Relaxed structures from a DFT study of ZrO2 (Pca21); polar orthorhombic structure, axes b < c < a, in shear on (001) along [010]

They can include metastable forms, forms that only their symmetry keeps from distorting, and reference structures, such as a clean host or a free molecule. Many lattices were held, and may come from another functional.

The crystal (ZrO2), relaxed in r2SCAN with the lattice free:
{"group": "Pca2_1", "cell": {"a": 5.286, "b": 5.073, "c": 5.098}, "sites": [["O", "4a", 0.1341, 0.0679, 0.6076], ["O", "4a", 0.2297, 0.5364, 0.0003], ["Zr", "4a", 0.0306, 0.2665, 0.2491]]}

The crystal (ZrO2), relaxed in r2SCAN with its shear strain held at 1.4% and its other strains free:
{"group": "Pc", "cell": {"a": 5.073, "b": 5.286, "c": 5.099, "beta": 90.8}, "sites": [["O", "2a", 0.0682, 0.1153, 0.8916], ["O", "2a", 0.4639, 0.4792, 0.9993], ["O", "2a", 0.5367, 0.0201, 0.5], ["O", "2a", 0.9326, 0.3837, 0.3934], ["Zr", "2a", 0.2658, 0.22, 0.2502], ["Zr", "2a", 0.7329, 0.2811, 0.7516]]}

The crystal (ZrO2), relaxed in r2SCAN with its shear strain held at 3.5% and its other strains free:
{"group": "Pc", "cell": {"a": 5.074, "b": 5.285, "c": 5.103, "beta": 92.0}, "sites": [["O", "2a", 0.0683, 0.114, 0.8905], ["O", "2a", 0.4646, 0.4785, 0.9988], ["O", "2a", 0.5372, 0.0201, 0.4998], ["O", "2a", 0.9338, 0.3836, 0.3951], ["Zr", "2a", 0.2645, 0.2211, 0.2493], ["Zr", "2a", 0.7317, 0.2819, 0.7525]]}

The crystal (ZrO2), relaxed in r2SCAN with its shear strain held at 7% and its other strains free:
{"group": "Pc", "cell": {"a": 5.08, "b": 5.28, "c": 5.118, "beta": 94.0}, "sites": [["O", "2a", 0.0672, 0.1103, 0.8898], ["O", "2a", 0.4658, 0.4764, 0.9972], ["O", "2a", 0.5379, 0.0208, 0.4977], ["O", "2a", 0.9372, 0.3853, 0.3997], ["Zr", "2a", 0.2618, 0.2233, 0.2476], ["Zr", "2a", 0.7301, 0.2828, 0.7539]]}

The crystal (ZrO2), relaxed in r2SCAN with its shear strain held at 10.5% and its other strains free:
{"group": "Pc", "cell": {"a": 5.139, "b": 5.205, "c": 5.143, "beta": 95.97}, "sites": [["O", "2a", 0.0469, 0.0681, 0.9175], ["O", "2a", 0.4787, 0.4436, 0.9861], ["O", "2a", 0.5469, 0.068, 0.4173], ["O", "2a", 0.9786, 0.4437, 0.4857], ["Zr", "2a", 0.2245, 0.262, 0.2396], ["Zr", "2a", 0.7245, 0.262, 0.7397]]}

The crystal (ZrO2), relaxed in r2SCAN with its shear strain held at 5.25% and its other strains free:
{"group": "Pc", "cell": {"a": 5.077, "b": 5.283, "c": 5.11, "beta": 93.0}, "sites": [["O", "2a", 0.0679, 0.1123, 0.89], ["O", "2a", 0.4652, 0.4776, 0.9981], ["O", "2a", 0.5375, 0.0204, 0.499], ["O", "2a", 0.9353, 0.3842, 0.3972], ["Zr", "2a", 0.2632, 0.2221, 0.2485], ["Zr", "2a", 0.7309, 0.2824, 0.7532]]}

The crystal (ZrO2), relaxed in r2SCAN with its shear strain held at 6.12% and its other strains free:
{"group": "Pc", "cell": {"a": 5.078, "b": 5.282, "c": 5.114, "beta": 93.5}, "sites": [["O", "2a", 0.0676, 0.1114, 0.89], ["O", "2a", 0.4655, 0.477, 0.9976], ["O", "2a", 0.5377, 0.0206, 0.4984], ["O", "2a", 0.9362, 0.3847, 0.3985], ["Zr", "2a", 0.2625, 0.2227, 0.248], ["Zr", "2a", 0.7305, 0.2826, 0.7535]]}

The crystal (ZrO2), relaxed in r2SCAN with its shear strain held at 8.75% and its other strains free:
{"group": "Pc", "cell": {"a": 5.086, "b": 5.277, "c": 5.13, "beta": 94.99}, "sites": [["O", "2a", 0.0654, 0.107, 0.8907], ["O", "2a", 0.4673, 0.4742, 0.9959], ["O", "2a", 0.5378, 0.0227, 0.4945], ["O", "2a", 0.9408, 0.3881, 0.405], ["Zr", "2a", 0.2595, 0.2252, 0.2464], ["Zr", "2a", 0.7292, 0.283, 0.7536]]}

The crystal (ZrO2), relaxed in r2SCAN with its shear strain held at 9.63% and its other strains free:
{"group": "Pc", "cell": {"a": 5.092, "b": 5.272, "c": 5.137, "beta": 95.48}, "sites": [["O", "2a", 0.0635, 0.104, 0.8919], ["O", "2a", 0.4687, 0.4719, 0.995], ["O", "2a", 0.5376, 0.0248, 0.4906], ["O", "2a", 0.9442, 0.3915, 0.4104], ["Zr", "2a", 0.2573, 0.2273, 0.2452], ["Zr", "2a", 0.7287, 0.2824, 0.7528]]}

The crystal (ZrO2), relaxed in PBEsol with the lattice free:
{"group": "Pca2_1", "cell": {"a": 5.258, "b": 5.052, "c": 5.072}, "sites": [["O", "4a", 0.133, 0.0698, 0.6088], ["O", "4a", 0.232, 0.5381, 0.0004], ["Zr", "4a", 0.0313, 0.2672, 0.2478]]}

The crystal (ZrO2), relaxed in PBEsol with its shear strain held at 1.4% and its other strains free:
{"group": "Pc", "cell": {"a": 5.052, "b": 5.258, "c": 5.073, "beta": 90.8}, "sites": [["O", "2a", 0.0702, 0.1164, 0.8902], ["O", "2a", 0.4622, 0.4816, 0.9993], ["O", "2a", 0.5384, 0.0177, 0.4998], ["O", "2a", 0.9306, 0.3825, 0.3922], ["Zr", "2a", 0.2664, 0.2193, 0.2515], ["Zr", "2a", 0.7322, 0.2818, 0.753]]}

The crystal (ZrO2), relaxed in PBEsol with its shear strain held at 3.5% and its other strains free:
{"group": "Pc", "cell": {"a": 5.053, "b": 5.256, "c": 5.077, "beta": 92.0}, "sites": [["O", "2a", 0.0705, 0.1151, 0.8888], ["O", "2a", 0.4628, 0.481, 0.9989], ["O", "2a", 0.539, 0.0175, 0.4997], ["O", "2a", 0.9317, 0.3824, 0.394], ["Zr", "2a", 0.2651, 0.2202, 0.2505], ["Zr", "2a", 0.7309, 0.2826, 0.7542]]}

The crystal (ZrO2), relaxed in PBEsol with its shear strain held at 7% and its other strains free:
{"group": "Pc", "cell": {"a": 5.058, "b": 5.251, "c": 5.092, "beta": 94.0}, "sites": [["O", "2a", 0.0698, 0.1117, 0.8876], ["O", "2a", 0.4638, 0.4791, 0.9975], ["O", "2a", 0.5399, 0.0178, 0.4983], ["O", "2a", 0.9347, 0.3836, 0.3979], ["Zr", "2a", 0.2626, 0.2222, 0.2487], ["Zr", "2a", 0.7291, 0.2836, 0.756]]}

The crystal (ZrO2), relaxed in PBEsol with its shear strain held at 10.5% and its other strains free:
{"group": "Pc", "cell": {"a": 5.12, "b": 5.17, "c": 5.124, "beta": 95.97}, "sites": [["O", "2a", 0.0485, 0.0674, 0.9158], ["O", "2a", 0.4778, 0.4453, 0.9864], ["O", "2a", 0.5485, 0.0672, 0.4159], ["O", "2a", 0.9778, 0.4451, 0.4863], ["Zr", "2a", 0.2237, 0.2623, 0.2408], ["Zr", "2a", 0.7237, 0.2622, 0.7408]]}

The crystal (ZrO2), relaxed in PBEsol with its shear strain held at 5.25% and its other strains free:
{"group": "Pc", "cell": {"a": 5.055, "b": 5.254, "c": 5.083, "beta": 93.0}, "sites": [["O", "2a", 0.0703, 0.1136, 0.8881], ["O", "2a", 0.4633, 0.4801, 0.9982], ["O", "2a", 0.5394, 0.0176, 0.4991], ["O", "2a", 0.9331, 0.3828, 0.3959], ["Zr", "2a", 0.2639, 0.2211, 0.2496], ["Zr", "2a", 0.73, 0.2831, 0.7551]]}

The crystal (ZrO2), relaxed in PBEsol with its shear strain held at 6.12% and its other strains free:
{"group": "Pc", "cell": {"a": 5.056, "b": 5.253, "c": 5.088, "beta": 93.5}, "sites": [["O", "2a", 0.0699, 0.1126, 0.888], ["O", "2a", 0.4636, 0.4795, 0.9978], ["O", "2a", 0.5396, 0.0177, 0.4987], ["O", "2a", 0.934, 0.3832, 0.3971], ["Zr", "2a", 0.2632, 0.2217, 0.2491], ["Zr", "2a", 0.7296, 0.2833, 0.7555]]}

The crystal (ZrO2), relaxed in PBEsol with its shear strain held at 8.75% and its other strains free:
{"group": "Pc", "cell": {"a": 5.064, "b": 5.247, "c": 5.105, "beta": 94.99}, "sites": [["O", "2a", 0.0678, 0.1083, 0.8885], ["O", "2a", 0.4653, 0.4769, 0.9961], ["O", "2a", 0.5397, 0.0194, 0.4954], ["O", "2a", 0.9384, 0.3863, 0.403], ["Zr", "2a", 0.2604, 0.224, 0.2472], ["Zr", "2a", 0.7283, 0.2836, 0.7558]]}

The crystal (ZrO2), relaxed in PBEsol with its shear strain held at 10.06% and its other strains free:
{"group": "Pc", "cell": {"a": 5.075, "b": 5.237, "c": 5.118, "beta": 95.72}, "sites": [["O", "2a", 0.0636, 0.1019, 0.8914], ["O", "2a", 0.4683, 0.4723, 0.994], ["O", "2a", 0.5388, 0.0239, 0.487], ["O", "2a", 0.9458, 0.3938, 0.4153], ["Zr", "2a", 0.2559, 0.2283, 0.2449], ["Zr", "2a", 0.7276, 0.2822, 0.7534]]}

The crystal (ZrO2), relaxed in PBEsol with its shear strain held at 9.63% and its other strains free:
{"group": "Pc", "cell": {"a": 5.07, "b": 5.242, "c": 5.113, "beta": 95.48}, "sites": [["O", "2a", 0.0656, 0.1049, 0.8898], ["O", "2a", 0.4668, 0.4745, 0.9949], ["O", "2a", 0.5393, 0.0215, 0.4912], ["O", "2a", 0.9422, 0.39, 0.4093], ["Zr", "2a", 0.2581, 0.2261, 0.246], ["Zr", "2a", 0.7279, 0.2831, 0.7547]]}

The crystal (ZrO2), relaxed in RPBE with the lattice free:
{"group": "Pca2_1", "cell": {"a": 5.388, "b": 5.129, "c": 5.166}, "sites": [["O", "4a", 0.1373, 0.5601, 0.6014], ["O", "4a", 0.2183, 0.03, 0.0024], ["Zr", "4a", 0.0305, 0.7643, 0.2533]]}

The crystal (ZrO2), relaxed in RPBE with its shear strain held at 1.4% and its other strains free:
{"group": "Pc", "cell": {"a": 5.13, "b": 5.388, "c": 5.167, "beta": 90.8}, "sites": [["O", "2a", 0.0604, 0.1122, 0.898], ["O", "2a", 0.4702, 0.468, 0.9971], ["O", "2a", 0.5303, 0.0316, 0.4979], ["O", "2a", 0.9404, 0.3869, 0.3995], ["Zr", "2a", 0.2637, 0.2204, 0.2464], ["Zr", "2a", 0.7351, 0.2812, 0.7471]]}

The crystal (ZrO2), relaxed in RPBE with its shear strain held at 3.5% and its other strains free:
{"group": "Pc", "cell": {"a": 5.132, "b": 5.387, "c": 5.171, "beta": 92.0}, "sites": [["O", "2a", 0.0606, 0.1109, 0.897], ["O", "2a", 0.4707, 0.4676, 0.9965], ["O", "2a", 0.5309, 0.0317, 0.4977], ["O", "2a", 0.9415, 0.387, 0.4011], ["Zr", "2a", 0.2623, 0.2217, 0.246], ["Zr", "2a", 0.734, 0.2823, 0.7477]]}

The crystal (ZrO2), relaxed in RPBE with its shear strain held at 7% and its other strains free:
{"group": "Pc", "cell": {"a": 5.139, "b": 5.381, "c": 5.185, "beta": 94.0}, "sites": [["O", "2a", 0.0599, 0.1075, 0.8965], ["O", "2a", 0.4718, 0.4656, 0.9953], ["O", "2a", 0.5323, 0.0331, 0.4943], ["O", "2a", 0.9448, 0.389, 0.4057], ["Zr", "2a", 0.259, 0.225, 0.2453], ["Zr", "2a", 0.7321, 0.2833, 0.7489]]}

The crystal (ZrO2), relaxed in RPBE with its shear strain held at 10.5% and its other strains free:
{"group": "Pc", "cell": {"a": 5.191, "b": 5.306, "c": 5.197, "beta": 95.99}, "sites": [["O", "2a", 0.0445, 0.0723, 0.9195], ["O", "2a", 0.4803, 0.4397, 0.9846], ["O", "2a", 0.5444, 0.0719, 0.4199], ["O", "2a", 0.9801, 0.4394, 0.4842], ["Zr", "2a", 0.2254, 0.262, 0.2388], ["Zr", "2a", 0.7253, 0.2622, 0.7389]]}

The crystal (ZrO2), relaxed in RPBE with its shear strain held at 5.25% and its other strains free:
{"group": "Pc", "cell": {"a": 5.135, "b": 5.385, "c": 5.177, "beta": 93.0}, "sites": [["O", "2a", 0.0603, 0.1094, 0.8967], ["O", "2a", 0.4713, 0.4667, 0.9959], ["O", "2a", 0.5315, 0.0323, 0.4963], ["O", "2a", 0.943, 0.3878, 0.4033], ["Zr", "2a", 0.2608, 0.2233, 0.2456], ["Zr", "2a", 0.7331, 0.2828, 0.7482]]}

The crystal (ZrO2), relaxed in RPBE with its shear strain held at 6.12% and its other strains free:
{"group": "Pc", "cell": {"a": 5.137, "b": 5.383, "c": 5.181, "beta": 93.5}, "sites": [["O", "2a", 0.0601, 0.1085, 0.8966], ["O", "2a", 0.4715, 0.4662, 0.9956], ["O", "2a", 0.5318, 0.0327, 0.4955], ["O", "2a", 0.9439, 0.3883, 0.4045], ["Zr", "2a", 0.26, 0.2241, 0.2454], ["Zr", "2a", 0.7327, 0.2831, 0.7485]]}

The crystal (ZrO2), relaxed in RPBE with its shear strain held at 8.75% and its other strains free:
{"group": "Pc", "cell": {"a": 5.149, "b": 5.379, "c": 5.195, "beta": 94.99}, "sites": [["O", "2a", 0.0572, 0.1034, 0.8985], ["O", "2a", 0.474, 0.4619, 0.9945], ["O", "2a", 0.5325, 0.0371, 0.4877], ["O", "2a", 0.9497, 0.3936, 0.4135], ["Zr", "2a", 0.2553, 0.2288, 0.244], ["Zr", "2a", 0.7312, 0.2826, 0.7478]]}

The crystal (ZrO2), relaxed in RPBE with its shear strain held at 9.19% and its other strains free:
{"group": "Pc", "cell": {"a": 5.157, "b": 5.377, "c": 5.198, "beta": 95.24}, "sites": [["O", "2a", 0.0546, 0.0999, 0.9013], ["O", "2a", 0.4762, 0.4581, 0.9943], ["O", "2a", 0.5327, 0.0417, 0.4797], ["O", "2a", 0.9542, 0.3989, 0.4217], ["Zr", "2a", 0.2517, 0.2324, 0.2427], ["Zr", "2a", 0.7306, 0.2809, 0.7462]]}
